Crystal, Case, Method, Remark, Result
Si(001)-(2×1) slab with the remaining surface sites passivated by hydrogen, "band of the Ge-Cl stretch of Cl bonded to Ge (one mode per cell) at the reacting site after the step SiH3Cl(g) → SiH3* + Cl* (at neighbouring atoms of two dimers in one row (bare Ge and bare Ge)), A_cell = 2.4 nm²", r2SCAN+rVV10, "not checked against measurements; this method's intensities are noisy on Si and Ge, and weak ones by twofold or more; the product may have lower forms", out-of-plane IR intensity per cell 13 km/mol
α-cristobalite SiO2(101) with 4.9 single silanols per nm², "band of the rock of CH3 bonded to N (the 3rd highest in wavenumber of 3 such; 4 modes per cell) at the reacting site before the step O-Hf(C5H5)(NMe2)2* → O-HfH(C5H5)(NMe2)* + MeN=CH2 (earlier: HfCp(NMe2)3 binds at O-H and loses NMe2 as HNMe2), 1.6 nm² cell", PBEsol, "not checked against measurements; rough, from few k-points", "integrated IR absorption intensity per cell, summed over both in-plane polarisations 25 km/mol"